Calculated properties

[r2SCAN on r2SCAN+rVV10 geometries] bare NiAl(110), Cl atom (in Cl3Si; bonded to Si; one of 2 alike) of reacted SiCl4 (split into Cl3Si (on Al and Ni) and Cl (on Al and Ni)), coverage 1.08 per nm² (remark: other products may be lower): ground-state QTAIM charge of Cl = -0.75 e, atoms-in-molecules (AIM) charge on Cl with the core vacancy present and its charge counted = -0.05 e, adsorbate Bader electron gain in the core-hole state (overstates charge transfer) = 0.65, max–min spread in initial-state Cl 2p3/2 chemical shifts among like atoms = 0.21 eV
[ωB97X-D3(BJ)] gaseous Ti(MeCp)F3⁺, doublet, cation of: trifluoro(methylcyclopentadienyl)titanium: net Hirshfeld charge on the Ti atom = 0.71 e, methylcyclopentadienyl ligand charge (Hirshfeld) = 0.82 e, min. signed Hirshfeld charge on one F atom = -0.18 e, maximum Hirshfeld partial charge among the F atoms = -0.17 e, unpaired spin population on titanium from Hirshfeld analysis = 0.09, net spin on the CH₃C₅H₄ ligand in the Hirshfeld scheme = 0.86
[scalar-relativistic r2SCAN] an isolated pair of neutral Cs and Ta atoms, lowest electronic state found: energy of the highest occupied orbital at an internuclear distance of 0.4 Å = -5.18 eV, energy of the highest occupied orbital at an internuclear distance of 0.45 Å = -3.76 eV, energy of the highest occupied orbital at an internuclear distance of 0.5 Å = -4.63 eV, energy of the highest occupied orbital at an internuclear distance of 0.6 Å = -4.40 eV, energy of the highest occupied orbital at an internuclear distance of 0.7 Å = -2.63 eV, energy of the highest occupied orbital at an internuclear distance of 0.8 Å = -3.76 eV
[r2SCAN-D4//ωB97X-D3(BJ)] gas-phase dissociation nPrSH → CH3CH2CHSH + H, parent molecule: 1-propanethiol (remark: not checked against measurements): BDE at 0 K = 3.73 eV
[r²SCAN] non-crystalline In-Zn oxide with In and Zn in a 5:1 molar ratio (remark: a learned potential made the glass): high-frequency dielectric constant = 4.53, density = 6.63 g/cm³
[transition-state theory on optB88-vdW//r2SCAN+rVV10] bare TiN(100), reaction Hf(OiPr)4 → Hf(OiPr)3* + OiPr* (Hf(OiPr)4 = tetraisopropoxohafnium), 1.78 nm² cell, gas at 10 Pa (remark: r2SCAN+rVV10 missed its lab check on sticking probabilities; with estimated vibrations): log10 k_fwd (k_fwd in s⁻¹, adsorbed reactant) at 250 °C = -5.1
[PBEsol at r2SCAN's lattice] monoclinic ZrO2 in P21/c, Nb on Zr's site next to interstitial H, charge 0, C1 symmetry, local vibrational mode: the 2nd highest of 3: ω_harm = 1156 cm⁻¹
[r2SCAN+rVV10//rev-vdW-DF2] the reaction MoF5* → MoF4* + F* on Mo/N-terminated β-Mo2N(001) (remark: the same calculation in rev-vdW-DF2 missed its lab check; may include the slab's own magnetism; it probably has a faster way to split): forward activation barrier from the adsorbed reactant = 1.04 eV, apparent activation energy relative to the gas-phase reactant = -5.35 eV
[r2SCAN+rVV10] P21/c-phase Hf0.5Zr0.5O2 with 6.25% of cation sites La, 3.12% of cation sites Si and 1.56% of O sites vacant to compensate charge, relaxed lattice parameters and positions (zero stress), one Zr15Hf14La2SiO63 SQS, no configurational averaging (remark: not checked against measurements): orientationally averaged ε∞ = 4.62
[HSE06 on r2SCAN geometries] amorphous indium gallium zinc oxide with an atomic ratio of In:Ga:Zn = 4:2:3, O atom (bonded to 3 In; 3.92 Å from the defect) at an O vacancy holding one H (charge +1; as H on metal; the missing O was bonded to 3 In; nearest metals In at 2.0 Å, In at 2.2 Å, In at 2.2 Å, Ga at 3.0 Å and Zn at 3.1 Å) (remark: such values missed their lab check; a learned potential made the glass): ¹⁷O NMR quadrupolar coupling parameter C_Q = 6.46 MHz
[BEEF-vdW on rescaled rev-vdW-DF2 geometries] N diffusing outward at the Rh(100) surface, 1.7 N atoms/nm², from the most stable subsurface site within 2.15 Å of the surface to the most stable surface site: Ea (overall, without ZPE) = 0.12 eV
[RPBE ΔSCF on r2SCAN+rVV10 geometries] uncovered (111) face of copper, C atom (bonded to 3 H and N; one of 6 alike) of intact adsorbed SiH(NMe2)3, adsorbate coverage of 1.14 per nm² (remark: not checked against measurements): shift in carbon 1s binding energy from that of carbon bonded to 3 H and N in tris(dimethylamino)silane vapour, on adding the work function of the surface without the adsorbate = -0.81 eV
[r²SCAN] amorphous indium gallium zinc oxide with an atomic ratio of In:Ga:Zn = 2:1:3, Zn atom (bonded to 4 O at 1.84 to 2.10 Å), pristine, quenched model 2 (remark: such values missed their lab check; a learned potential made the glass): nuclear quadrupole coupling constant C_Q of ⁶⁷Zn = -31.9 MHz, asymmetry parameter of the nuclear quadrupole interaction = 0.53
[r2SCAN+rVV10] SiH2(NEt2)2 adsorbed on bare α-Al2O3(0001), coverage 0.73 per nm², intact (remark: partly dissociated, with a bond stretched by over 18%): min. d(N–Al), adsorbate N to surface Al = 1.88 Å, min. d(Si–O), adsorbate Si to surface O = 1.74 Å, largest Si-N bond length change, adsorbed minus free molecule = 0.329 Å, largest C-N bond length change, adsorbed minus free molecule = 0.034 Å, largest Si-H bond length change, adsorbed minus free molecule = -0.011 Å
[RPBE ΔSCF on r2SCAN+rVV10 geometries] Ir(111), with a quarter layer of O in fcc hollows (2×2), Ta atom (bonded to 5 Cl, and to O of the surface) of intact adsorbed TaCl5, coverage 0.98 per nm² (remark: its lab check passed, but had no case like this; its calibration, in a metal, may not carry over; at best metastable, as a reacted form is lower; a bond of the surface opens; less sure for a transition metal in a compound): Ta 4f7/2 binding energy (referenced to the Fermi level, calibrated to one measured line) = 24.58 eV
[r2SCAN ΔSCF] diamond cubic Si, substitutional Au paired with an O interstitial, charge -1, atom: Au with 4 Si at 2.36 to 2.39 Å and 1 O at 2.89 Å, part of the defect (remark: such values missed their lab check, which had only other elements; the reference defect: the ground state's spin is unsure; one k-point can split like atoms by about 0.3 eV; the frozen core may make Au's shifts too large; less sure, as charge may have moved towards the hole): Au 4f core-level binding energy shift relative to substitutional Au on the Si site in charge state -1 = 0.14 eV, final-state screening term in ΔEB(Au 4f) relative to Au_Si(q = -1) = 0.12 eV